Calculated properties

According to HISS, P on In's site near the interface of Al2O3 on In-terminated InP(001) (0.4 Å into the InP from interface 1, the upper cation-terminated (001) face of InP against Al2O3, at a site bonded to 3 O + 2 P) (remark: one site in one model; a metastable level in HSE06; a charge may be bound only by the small cell; the same calculation in HSE06 missed its lab check) has a thermodynamic charge-state transition energy (+1/0) from the valence band top of InP of 0.72 eV.